Computed values

## LaYO2 [#166]
DFT (LDA) results
isotropic shear modulus μ (Hill approximation): 45.65 GPa
Young's modulus (Voigt–Reuss–Hill average): 120.3 GPa
stiffness matrix element C11: 160.1 GPa
stiffness matrix element C12: 66.70 GPa
stiffness matrix element C13: 79.11 GPa
stiffness matrix element C33: 239.9 GPa

## ordered Na2Se0.25S0.75 [#221]
PET-OMAD-S (machine-learned potential) results
isotropic shear modulus μ (Hill approximation): 15.73 GPa
Young's modulus (Voigt–Reuss–Hill average): 39.89 GPa
largest normal-mode wavenumber at the simulation cell's Brillouin-zone center: 236.4 1/cm
energy relative to the composition-weighted average of Na2S and Na2Se in their Fm-3m forms: 3.063 meV per atom
νH: 0.268
polycrystalline longitudinal sound velocity: 4.864 km/s

## AlNbO4 [Pnc2]
PET-OMAD-S (machine-learned potential) results
isotropic shear modulus μ (Hill approximation): 77.84 GPa
Young's modulus (Voigt–Reuss–Hill average): 206.4 GPa
νH: 0.326
polycrystalline longitudinal sound velocity: 7.719 km/s
transverse sound velocity vt of the polycrystalline aggregate: 3.926 km/s
ΘD (elastic): 606.5 K

## BaSrN2Cl [#2]
PET-OMAD-S (machine-learned potential) results
isotropic shear modulus μ (Hill approximation): 22.51 GPa
Young's modulus (Voigt–Reuss–Hill average): 57.38 GPa
largest normal-mode wavenumber at the simulation cell's Brillouin-zone center: 1302 1/cm
energy relative to the composition-weighted average of Sr2N2Cl and Ba2N2Cl in their C2/c forms: 11.56 meV per atom
νH: 0.274
polycrystalline longitudinal sound velocity: 3.979 km/s